Simulation summary

Al-Sb bond breaking by HCl(aq) in AlSb modeled as an Al(OH)2(H2O)-SbH2 cluster (3 additional explicit water molecules, 1 M preassociated etchant, incoming ligand binds to the metal first) was studied in ωB97M-V/SMD//B3LYP-D4 (remark: this method missed its lab check; the metal has fewer neighbors than in many solids, so may react far more easily than its film; the metal may hold too few waters; ωB97M-V's barriers on metals are below measured ones), where its Gibbs energy barrier at 25 °C (largest rise from the reactants or any minimum reached first) equals 32.0 kJ/mol and its log10 of the Eyring rate per bond in s⁻¹ (25 °C, 1 mol/L of preassociated etchant) equals 7.2.

Si–Si scission by aqueous HF/H3O⁺ in SiH(SiH3)2-SiH3 (Si cluster model) (3 additional explicit water molecules, 1 M preassociated etchant, associative pathway) was studied in LC-ωPBE-D3(BJ)/SMD//B3LYP-D4 (remark: this method missed its lab check), where its Gibbs energy barrier at 25 °C (largest rise from the reactants or any minimum reached first) equals 162.4 kJ/mol and its log10 of the Eyring rate per bond in s⁻¹ (25 °C, 1 mol/L of preassociated etchant) equals -15.7.